First-principles data

formula  symmetry  case  functional  result
SnSiF6  R-3  (11-26) surface  r2SCAN+rVV10  surface energy 0.29 J/m2
AlCo6W  Fm-3m  -  r²SCAN  crystallographic density Dx 10.28 g cm⁻³; E_hull (compound itself excluded from the hull) 189 meV/atom; cohesive energy of the solid 4.94 eV per atom; total DOS at the Fermi energy 0.52 per eV per atom